Within r2SCAN+rVV10, monoclinic CsAgPSe3 (P2_1/c) is found to have a max. phonon frequency of 467 cm-1, a maximum ω_LO(Γ) of 463 cm-1, a phonon band center of 152 cm-1, a Debye temperature from the mean phonon frequency of 291 K, a widest phononic band gap of 129 cm-1 and a ZPVE of 28.2 meV atom⁻¹.

rhombohedral Sb2Te2S (R-3m) was studied in r2SCAN+rVV10 (remark: may be too low, without LO-TO splitting), where its max. phonon frequency equals 235 cm-1.

Within r2SCAN+rVV10, monoclinic KPrSiS4 (P2_1) is found to have a max. phonon frequency of 597 cm-1, a maximum ω_LO(Γ) of 596 cm-1, a phonon band center of 224 cm-1, a Debye temperature from the mean phonon frequency of 429 K, a widest phononic band gap of 102 cm-1 and a ZPVE of 41.6 meV atom⁻¹.

trigonal CdZn3O4 (P3m1) was studied in DFT (r2SCAN), where its max. phonon frequency equals 581 cm-1, its maximum ω_LO(Γ) equals 581 cm-1, its phonon band center equals 298 cm-1, its Debye temperature from the mean phonon frequency equals 571 K, its widest phononic band gap equals 108 cm-1 and its ZPVE equals 55.4 meV atom⁻¹.